Relaxed structures from a DFT study of S on C's site next to a vacancy of Si in SiC (P63mc); 4H polytype

They can include metastable forms, forms that only their symmetry keeps from distorting, and reference structures, such as a clean host or a free molecule. Many lattices were held, and may come from another functional. Learned potentials proposed many of the starting structures, and made any amorphous part.

A supercell with the defect (47 C, 1 S and 47 Si atoms, charge -2), relaxed in r2SCAN:
95
Lattice="9.2337 5.3311 0 -9.2337 5.3311 0 0 5.3311 10.0772" pbc="T T T"
Si 1.552 2.671 0.001
Si -6.156 5.329 0.002
Si -0.002 5.331 0.002
Si -1.561 2.805 0.055
Si 0.106 10.576 0.058
C -1.537 2.68 1.912
C 1.543 2.665 1.891
C -6.157 5.333 1.894
C -3.08 5.335 1.889
C 0.005 5.327 1.896
C 3.086 5.329 1.884
C -4.615 8.003 1.882
C -1.535 7.995 1.888
C 1.544 7.991 1.891
C 4.618 7.995 1.886
C 0.014 10.652 1.915
C 6.173 5.339 2.063
Si 0.007 1.777 2.523
Si -4.617 4.431 2.508
Si 1.558 4.447 2.513
Si -1.539 4.455 2.531
Si 4.665 4.47 2.493
Si -6.138 7.116 2.514
Si -3.08 7.123 2.509
Si -0.004 7.112 2.512
Si 3.091 7.095 2.512
Si 6.148 7.065 2.521
Si -1.58 9.786 2.519
Si 1.551 9.763 2.534
C -1.539 4.448 4.414
C 1.539 4.434 4.413
C -6.155 7.104 4.413
C -3.079 7.112 4.406
C 0.004 7.102 4.414
C 3.079 7.101 4.412
C 6.157 7.141 4.434
C -4.638 9.765 4.422
C -1.516 9.761 4.437
C 1.542 9.765 4.42
C 4.608 9.772 4.397
C 0.001 12.432 4.414
Si -3.097 5.329 5.023
Si 0.005 5.325 5.024
Si 3.082 5.322 5.044
Si -7.691 7.989 5.041
Si -4.619 8.009 5.039
Si -1.538 8.002 5.028
Si 1.544 7.989 5.04
Si 4.617 8.001 5.043
Si 7.693 8 5.046
Si -3.081 10.668 5.002
Si 0 10.652 5.05
Si 3.079 10.659 5.038
C 0 5.322 6.921
C -4.611 8.003 6.913
C -1.545 7.996 6.925
C 1.531 7.992 6.931
C 4.599 7.998 6.912
C 6.125 10.646 6.886
C -6.167 10.662 6.933
C -3.082 10.671 6.918
C -0.001 10.66 6.936
C 3.07 10.651 6.908
C -1.523 13.329 6.916
C 1.546 13.321 6.93
Si -1.577 6.2 7.404
Si 1.534 6.22 7.561
Si -6.148 8.88 7.571
Si -3.093 8.898 7.551
Si -0.004 8.884 7.558
Si 3.082 8.889 7.56
Si 6.149 8.862 7.597
Si 1.547 11.54 7.573
Si -4.623 11.564 7.566
Si -1.547 11.559 7.569
Si 4.593 11.559 7.597
Si 0 14.201 7.558
C 6.166 8.707 9.371
C 3.073 8.884 9.448
C 4.466 11.647 9.372
C 1.528 6.226 9.458
C -6.172 8.91 9.463
C -3.097 8.913 9.45
C 0.005 8.878 9.456
C -4.652 11.545 9.459
C -1.528 11.524 9.463
C 1.515 11.528 9.462
C 0.013 14.189 9.455
S 7.409 11.391 9.574
Si 4.659 8.03 10.05
Si -3.095 10.69 10.068
Si 3.131 10.681 10.053
Si -1.586 13.333 10.057
Si 1.555 13.299 10.071
Si 4.597 13.284 10.056

A supercell with the defect (47 C, 1 S and 47 Si atoms, charge -2), relaxed in HSE06:
95
Lattice="9.2337 5.3311 0 -9.2337 5.3311 0 0 5.3311 10.0772" pbc="T T T"
Si 1.552 2.672 0.002
Si -6.157 5.33 0.002
Si -0.003 5.33 0.002
Si -1.562 2.804 0.055
Si 0.105 10.575 0.059
C -1.537 2.68 1.912
C 1.543 2.665 1.892
C -6.158 5.333 1.894
C -3.08 5.335 1.889
C 0.005 5.327 1.897
C 3.085 5.329 1.884
C -4.615 8.003 1.882
C -1.534 7.995 1.889
C 1.544 7.991 1.892
C 4.618 7.995 1.886
C 0.014 10.652 1.915
C 6.173 5.339 2.065
Si 0.007 1.777 2.523
Si -4.617 4.431 2.507
Si 1.558 4.447 2.513
Si -1.539 4.455 2.531
Si 4.665 4.47 2.494
Si -6.138 7.116 2.514
Si -3.08 7.124 2.508
Si -0.004 7.112 2.512
Si 3.092 7.095 2.512
Si 6.148 7.066 2.521
Si -1.579 9.786 2.521
Si 1.551 9.763 2.535
C -1.539 4.448 4.415
C 1.539 4.434 4.414
C -6.155 7.104 4.413
C -3.079 7.111 4.406
C 0.004 7.102 4.415
C 3.079 7.1 4.412
C 6.157 7.142 4.434
C -4.638 9.764 4.422
C -1.515 9.76 4.438
C 1.542 9.764 4.42
C 4.608 9.772 4.397
C 0.002 12.432 4.414
Si -3.097 5.329 5.022
Si 0.005 5.325 5.024
Si 3.082 5.323 5.044
Si -7.691 7.989 5.041
Si -4.619 8.008 5.039
Si -1.538 8.002 5.028
Si 1.544 7.989 5.04
Si 4.616 8.001 5.042
Si 7.693 8 5.045
Si -3.081 10.668 4.999
Si 3.079 10.658 5.037
Si 0.001 10.653 5.05
C 0 5.323 6.922
C -4.611 8.003 6.913
C -1.545 7.996 6.926
C 1.532 7.992 6.931
C 4.599 7.999 6.911
C 6.125 10.646 6.884
C -6.167 10.662 6.934
C -3.082 10.671 6.916
C -0.001 10.661 6.937
C 3.07 10.651 6.907
C -1.523 13.329 6.916
C 1.546 13.321 6.931
Si -1.577 6.199 7.404
Si 1.535 6.22 7.561
Si -6.148 8.88 7.571
Si -3.093 8.898 7.55
Si -0.003 8.885 7.558
Si 3.082 8.889 7.561
Si 6.15 8.862 7.595
Si 1.548 11.54 7.574
Si -4.622 11.564 7.565
Si -1.547 11.56 7.569
Si 4.594 11.559 7.596
Si 0 14.201 7.559
C 6.166 8.705 9.37
C 3.073 8.884 9.449
C 4.465 11.649 9.371
C 1.527 6.227 9.458
C -6.172 8.911 9.463
C -3.097 8.913 9.45
C 0.004 8.877 9.456
C -4.653 11.545 9.459
C -1.528 11.523 9.464
C 1.515 11.527 9.463
C 0.013 14.189 9.455
S 7.407 11.389 9.573
Si 4.659 8.029 10.049
Si -3.096 10.691 10.068
Si 3.13 10.681 10.053
Si -1.585 13.331 10.057
Si 1.555 13.298 10.071
Si 4.597 13.286 10.055

A supercell with the defect (47 C, 1 S and 47 Si atoms, charge -2), relaxed in PBEsol:
95
Lattice="9.2337 5.3311 0 -9.2337 5.3311 0 0 5.3311 10.0772" pbc="T T T"
Si 1.552 2.671 0.001
Si -1.563 2.789 0.049
Si -6.16 5.33 0.001
Si -0.003 5.325 0.002
Si 0.091 10.583 0.054
C -1.537 2.679 1.912
C 1.543 2.665 1.891
C -6.157 5.333 1.893
C -3.079 5.337 1.889
C 0.006 5.327 1.897
C 3.086 5.328 1.883
C -4.615 8.003 1.881
C -1.531 7.995 1.888
C 1.546 7.991 1.892
C 4.62 7.996 1.884
C 0.014 10.652 1.916
C 6.176 5.34 2.042
Si 0.007 1.776 2.523
Si -4.616 4.433 2.506
Si 1.558 4.447 2.514
Si -1.538 4.456 2.529
Si 4.664 4.469 2.489
Si -6.138 7.116 2.514
Si -3.078 7.124 2.508
Si -0.001 7.111 2.513
Si 3.093 7.096 2.512
Si 6.15 7.071 2.519
Si -1.574 9.784 2.52
Si 1.552 9.763 2.533
C -1.538 4.449 4.414
C 1.539 4.435 4.414
C -6.154 7.104 4.412
C -3.078 7.112 4.405
C 0.006 7.102 4.415
C 3.08 7.101 4.411
C 6.159 7.141 4.43
C -4.636 9.766 4.416
C -1.516 9.76 4.435
C 1.543 9.765 4.419
C 4.609 9.773 4.395
C 0.003 12.433 4.414
Si -3.094 5.33 5.021
Si 0.004 5.326 5.028
Si 3.082 5.323 5.043
Si -7.69 7.99 5.042
Si -4.618 8.009 5.037
Si -1.537 8 5.031
Si 1.545 7.99 5.04
Si 4.617 8.002 5.041
Si 7.695 8.002 5.044
Si -3.081 10.669 4.999
Si 3.079 10.659 5.037
Si 0.002 10.654 5.051
C 0 5.323 6.926
C -4.609 8.003 6.912
C -1.544 7.997 6.928
C 1.533 7.993 6.93
C 4.601 8 6.912
C 6.124 10.646 6.883
C -6.165 10.663 6.934
C -3.082 10.673 6.914
C -0.001 10.663 6.937
C 3.072 10.652 6.908
C -1.524 13.331 6.916
C 1.548 13.321 6.931
Si -1.578 6.2 7.42
Si 1.535 6.221 7.562
Si -6.146 8.88 7.571
Si -3.091 8.9 7.55
Si -0.002 8.885 7.558
Si 3.082 8.89 7.56
Si 6.151 8.867 7.592
Si 1.549 11.541 7.574
Si -4.621 11.566 7.565
Si -1.548 11.562 7.569
Si 4.598 11.559 7.591
Si 0.001 14.202 7.56
C 6.17 8.726 9.376
C -3.096 8.915 9.449
C 3.074 8.884 9.449
C 4.485 11.64 9.377
C 1.523 6.228 9.457
C -6.169 8.909 9.462
C 0.006 8.872 9.454
C -1.528 11.526 9.464
C 1.519 11.525 9.463
C -4.653 11.55 9.459
C 0.014 14.189 9.455
S 7.347 11.357 9.601
Si 4.658 8.032 10.05
Si -3.095 10.692 10.068
Si 3.132 10.679 10.054
Si -1.579 13.333 10.058
Si 1.557 13.299 10.071
Si 4.601 13.29 10.056

A supercell with the defect (47 C, 1 S and 47 Si atoms, charge -2), relaxed in RPBE:
95
Lattice="9.2337 5.3311 0 -9.2337 5.3311 0 0 5.3311 10.0772" pbc="T T T"
Si 1.553 2.671 0.001
Si -1.562 2.793 0.05
Si -6.159 5.33 0.001
Si -0.003 5.326 0.002
Si 0.094 10.581 0.055
C -1.537 2.679 1.912
C 1.543 2.665 1.892
C -6.158 5.333 1.894
C -3.079 5.336 1.889
C 0.006 5.327 1.897
C 3.086 5.328 1.883
C -4.615 8.003 1.881
C -1.533 7.996 1.888
C 1.545 7.991 1.892
C 4.62 7.995 1.884
C 0.013 10.652 1.916
C 6.174 5.339 2.038
Si 0.007 1.776 2.523
Si -4.616 4.432 2.507
Si 1.558 4.447 2.514
Si -1.538 4.455 2.53
Si 4.664 4.469 2.49
Si -6.138 7.116 2.515
Si -3.079 7.124 2.508
Si -0.002 7.111 2.513
Si 3.093 7.096 2.512
Si 6.149 7.068 2.519
Si -1.577 9.785 2.519
Si 1.551 9.763 2.533
C -1.538 4.448 4.414
C 1.539 4.435 4.414
C -6.155 7.104 4.412
C -3.078 7.112 4.405
C 0.005 7.102 4.415
C 3.08 7.101 4.411
C 6.158 7.141 4.43
C -4.637 9.766 4.416
C -1.516 9.76 4.435
C 1.542 9.765 4.419
C 4.608 9.772 4.395
C 0.002 12.432 4.414
Si -3.095 5.33 5.022
Si 0.004 5.325 5.027
Si 3.082 5.323 5.043
Si -7.691 7.99 5.042
Si -4.618 8.008 5.038
Si -1.538 8 5.03
Si 1.545 7.99 5.04
Si 4.617 8.002 5.041
Si 7.694 8.001 5.045
Si -3.081 10.669 4.998
Si 3.079 10.659 5.037
Si 0.001 10.654 5.05
C 0 5.323 6.926
C -4.609 8.002 6.913
C -1.544 7.997 6.928
C 1.533 7.993 6.93
C 4.601 8 6.912
C 6.123 10.645 6.884
C -6.165 10.662 6.934
C -3.082 10.672 6.914
C -0.001 10.662 6.937
C 3.072 10.652 6.909
C -1.525 13.331 6.916
C 1.547 13.321 6.931
Si -1.578 6.2 7.418
Si 1.535 6.22 7.562
Si -6.146 8.88 7.571
Si -3.091 8.899 7.55
Si -0.003 8.885 7.558
Si 3.082 8.889 7.56
Si 6.15 8.866 7.595
Si 1.549 11.541 7.574
Si -4.621 11.565 7.565
Si -1.548 11.561 7.569
Si 4.597 11.558 7.595
Si 0.001 14.202 7.56
C 6.168 8.733 9.38
C -3.097 8.914 9.449
C 3.074 8.884 9.449
C 4.49 11.636 9.381
C 1.524 6.228 9.457
C -6.169 8.909 9.462
C 0.006 8.873 9.454
C -1.528 11.527 9.463
C 1.52 11.525 9.463
C -4.652 11.55 9.459
C 0.013 14.188 9.455
S 7.36 11.364 9.595
Si 4.659 8.032 10.05
Si -3.095 10.691 10.068
Si 3.134 10.68 10.054
Si -1.583 13.334 10.058
Si 1.556 13.299 10.071
Si 4.6 13.286 10.056
